Sc3Ni7B2 (C2/m, monoclinic), neutral nickel vacancy (12-fold site), 36-atom supercell
functional: HSE06
N(E) within ~0.4 eV of E_F: 0.383 states/eV per atom

MnFePt2Ni12 (P4/mmm, tetragonal)
functional: r²SCAN
remark: doubtful: the average over energy may be far from the value at the Fermi level itself, and can even change the other way
degree of spin polarisation around E_F: -64.89 %